First-principles data

With DFT (r2SCAN), we obtain for CaLu2 [Fd-3m] a real part ε_1 of the complex permittivity for 633 nm light of -7.2 and an imaginary part of the dielectric function at 633 nm of 14.

With DFT (r2SCAN), we obtain for CaNiZnGe2 [I-4m2] a volume of 17.3 A^3/atom.

With DFT (r2SCAN), we obtain for Zr6CN2 [P-31m] a PDOS(E_F) of zirconium 4d orbitals per eV per atom of Zr of 0.64, a PDOS(E_F) of carbon 2p orbitals per eV per atom of C of 0.10 and a PDOS(E_F) of nitrogen 2p orbitals per eV per atom of N of 0.066.

With r2SCAN+rVV10, we obtain for C8H20N14Ni [P-1] an electron effective mass along a direction 13° from [100] of 1.9 mₑ, a m_e* (18° from c*) of 7.7 mₑ and an electron effective mass at 17° from the normal to the ac plane of 11 mₑ.